At the PBEsol ΔSCF on r²SCAN+rVV10 geometries level, a surface Co atom (bonded to H and 9 Co, and to Ge of the adsorbate; 0.1 Å above the adsorbate-free surface's top heavy atom; one of 2 alike) beside the adsorbed product of the step GeH4 → GeH3* + H* on adsorbate-free Co(0001) (adsorbate coverage of 1.19 per nm²) (remark: its lab check passed, but had no case like this; its calibration, in a metal, may not carry over; the product may have lower forms; about the mean of a spin-split line) shows a core-level Co 2p3/2 binding energy (from the Fermi level, calibrated to one measured line) of 778.32 eV.